| crystal | symmetry | case | theory | remark | result | observed |
|---|---|---|---|---|---|---|
| AuGeSb | F-43m, #216 | +3% uniaxial strain along [110], other dimensions held | r²SCAN-L | - | reflectivity at 589 nm 69.63 %; RI at 589 nm 2.701; extinction coefficient k at 589 nm 4.678; RI at 193 nm 0.648; extinction coefficient k at 193 nm 2.118 | - |
| WTa2Hf3N6 | P3m1, #156 | +3% uniaxial strain along [11-20] | PBEsol | doubtful: two programs disagree under PBEsol | reflectivity at 589 nm 41.55 %; extinction coefficient k at 589 nm 2.162; extinction coefficient k at 193 nm 1.708 | - |
| Ta5V3 | P4/mmm, #123 | - | PBEsol | doubtful: two programs disagree under PBEsol | reflectivity at 589 nm 45.91 %; RI at 589 nm 2.834; extinction coefficient k at 589 nm 2.502; extinction coefficient k at 193 nm 2.616 | - |
| stannite Cu2HgSnSe4 | I-42m | -1.2% biaxial strain in the (001) plane | r²SCAN | - | reflectivity at 589 nm 28.96 %; RI at 589 nm 2.845; extinction coefficient k at 589 nm 1.112; RI at 193 nm 2.000; extinction coefficient k at 193 nm 1.732 | - |
| GeHfO3 | Pm-3m, #221 | - | HSE06+BSE | - | reflectivity at 589 nm 25.17 %; RI at 589 nm 3.014 | - |
| Al2Zr3 | P4/mbm, #127 | at 10 GPa | PBEsol | - | reflectivity at 589 nm 43.95 %; RI at 589 nm 3.029; extinction coefficient k at 589 nm 2.320; RI at 193 nm 1.687; extinction coefficient k at 193 nm 1.963 | - |
| NbTaLu2O8 | P2, #3 | on the lattice of Gd2TaNbO8 | HSE06+BSE | - | reflectivity at 589 nm 13.52 %; RI at 589 nm 2.163 | - |
| AlYO2S | P4mm, #99 | - | HSE06+BSE | - | reflectivity at 589 nm 14.84 %; RI at 589 nm 2.253 | - |
| MgAl2O4 spinel | Fd-3m | - | HSE06 | - | reflectivity at 589 nm 5.808 %; RI at 589 nm 1.635; extinction coefficient k at 589 nm 0.000; RI at 193 nm 1.788; extinction coefficient k at 193 nm 0.000 | refractive index = 1.717 (spinel, at 589 nm, natural gem spinel) |
| In7N3Sb2As2 | P1, #1 | - | r²SCAN | - | reflectivity at 589 nm 36.58 %; RI at 589 nm 3.413; extinction coefficient k at 589 nm 1.432; RI at 193 nm 1.499; extinction coefficient k at 193 nm 2.106 | - |
| YAsTe | Pnma | +1.5% shear strain between [001] and [100] | TASK | doubtful: the cells may differ in a second way, such as a distortion that only some of them made, so their differences needn't come from the stated change | reflectivity at 589 nm 40.23 %; RI at 589 nm 3.986; extinction coefficient k at 589 nm 1.348; RI at 193 nm 1.637; extinction coefficient k at 193 nm 2.287 | - |
| Sn5Co4Fe | P4/mmm, #123 | - | r²SCAN | - | reflectivity at 589 nm 52.63 % | - |